Calculated properties

Zr₅Ga₂C₃ (space group R3̄m, no. 166) / DFT (r2SCAN) / degree of elongation of the equilibrium particle shape: 1.14 / flatness of the Wulff construction: 1 / percentage of total facet area from the dominant form in the equilibrium morphology: 44 % / average surface energy of the equilibrium crystal shape: 1.93 J/m2 / energy of formation of a 5 nm nanocrystal: -0.627 eV/atom / ECS sphericity: 0.92
YS₂ (space group C2/m, no. 12) / DFT (r2SCAN) / degree of elongation of the equilibrium particle shape: 1.19 / flatness of the Wulff construction: 1.04 / percentage of total facet area from the dominant form in the equilibrium morphology: 58 % / average surface energy of the equilibrium crystal shape: 0.545 J/m2 / energy of formation of a 5 nm nanocrystal: -1.897 eV/atom / ECS sphericity: 0.84
Cs₂Zn₃S₄ (space group Ibam, no. 72) / r2SCAN+rVV10 / degree of elongation of the equilibrium particle shape: 1.19 / flatness of the Wulff construction: 1.11 / average surface energy of the equilibrium crystal shape: 0.45 J/m2 / energy of formation of a 5 nm nanocrystal: -1.098 eV/atom / ECS sphericity: 0.93
KInMo₆S₆ (space group P6̄, no. 174) / DFT (r2SCAN) / degree of elongation of the equilibrium particle shape: 7.1 / flatness of the Wulff construction: 1 / percentage of total facet area from the dominant form in the equilibrium morphology: 89 % / average surface energy of the equilibrium crystal shape: 0.22 J/m2 / energy of formation of a 5 nm nanocrystal: -0.725 eV/atom / ECS sphericity: 0.65
Pr₁₂Ni₆Ga (space group Im3̄, no. 204) / DFT (r2SCAN) / degree of elongation of the equilibrium particle shape: 1 / flatness of the Wulff construction: 1 / average surface energy of the equilibrium crystal shape: 0.95 J/m2 / energy of formation of a 5 nm nanocrystal: -0.034 eV/atom / ECS sphericity: 0.98 / A({100})/A_total from the Wulff construction: 10.5 %
Co₃Pd₄ (space group C2/m, no. 12) / DFT (r2SCAN) / degree of elongation of the equilibrium particle shape: 1.01 / flatness of the Wulff construction: 1.01 / average surface energy of the equilibrium crystal shape: 1.69 J/m2 / energy of formation of a 5 nm nanocrystal: 0.219 eV/atom / ECS sphericity: 0.93
Sm₂Ga₃Ge (space group Pmm2, no. 25) / r2SCAN+rVV10 / degree of elongation of the equilibrium particle shape: 1 / flatness of the Wulff construction: 1.036 / average surface energy of the equilibrium crystal shape: 1.23 J/m2 / energy of formation of a 5 nm nanocrystal: -0.628 eV/atom / ECS sphericity: 0.92
B19 WIr / DFT (r2SCAN) / degree of elongation of the equilibrium particle shape: 1.03 / flatness of the Wulff construction: 1.06 / percentage of total facet area from the dominant form in the equilibrium morphology: 22 % / average surface energy of the equilibrium crystal shape: 3.06 J/m2 / energy of formation of a 5 nm nanocrystal: 0.061 eV/atom / ECS sphericity: 0.94
Zr6N5 (space group C2/m) / DFT (r2SCAN) / degree of elongation of the equilibrium particle shape: 1.02 / flatness of the Wulff construction: 1.002 / percentage of total facet area from the dominant form in the equilibrium morphology: 67 % / average surface energy of the equilibrium crystal shape: 1.58 J/m2 / energy of formation of a 5 nm nanocrystal: -1.604 eV/atom / ECS sphericity: 0.81
Fe3Co4Ge (space group P4/mmm) / DFT (r2SCAN) / degree of elongation of the equilibrium particle shape: 1 / flatness of the Wulff construction: 1.01 / average surface energy of the equilibrium crystal shape: 2.41 J/m2 / energy of formation of a 5 nm nanocrystal: 0.014 eV/atom / ECS sphericity: 0.95
Sc₂TiIr₅B₂ (space group P4/mbm, no. 127) / DFT (r2SCAN) / degree of elongation of the equilibrium particle shape: 1 / flatness of the Wulff construction: 1.13 / percentage of total facet area from the dominant form in the equilibrium morphology: 45 % / average surface energy of the equilibrium crystal shape: 2.415 J/m2 / energy of formation of a 5 nm nanocrystal: -0.717 eV/atom / ECS sphericity: 0.96
Sc₇Sb₂Te₂ (space group Imm2, no. 44) / DFT (r2SCAN) / degree of elongation of the equilibrium particle shape: 1.03 / flatness of the Wulff construction: 1.149 / percentage of total facet area from the dominant form in the equilibrium morphology: 23 % / average surface energy of the equilibrium crystal shape: 0.84 J/m2 / energy of formation of a 5 nm nanocrystal: -0.760 eV/atom / ECS sphericity: 0.95
ScTi2N2 (space group Immm) / DFT (r2SCAN) / degree of elongation of the equilibrium particle shape: 1.16 / flatness of the Wulff construction: 1.011 / percentage of total facet area from the dominant form in the equilibrium morphology: 62 % / average surface energy of the equilibrium crystal shape: 1.72 J/m2 / energy of formation of a 5 nm nanocrystal: -1.506 eV/atom / ECS sphericity: 0.83
Sc3CoC4 (space group Immm) / DFT (r2SCAN) / degree of elongation of the equilibrium particle shape: 1.01 / flatness of the Wulff construction: 1.21 / average surface energy of the equilibrium crystal shape: 1.73 J/m2 / energy of formation of a 5 nm nanocrystal: -0.374 eV/atom / ECS sphericity: 0.88
Ca₄N₂HI (space group R3̄m, no. 166) / r2SCAN+rVV10 / degree of elongation of the equilibrium particle shape: 1 / flatness of the Wulff construction: 1.437 / average surface energy of the equilibrium crystal shape: 0.54 J/m2 / energy of formation of a 5 nm nanocrystal: -1.094 eV/atom / ECS sphericity: 0.84
Cs₂LiGaP₂ (space group Ibam, no. 72) / r2SCAN+rVV10 / degree of elongation of the equilibrium particle shape: 1.08 / flatness of the Wulff construction: 2.55 / percentage of total facet area from the dominant form in the equilibrium morphology: 54 % / average surface energy of the equilibrium crystal shape: 0.308 J/m2 / energy of formation of a 5 nm nanocrystal: -0.605 eV/atom / ECS sphericity: 0.78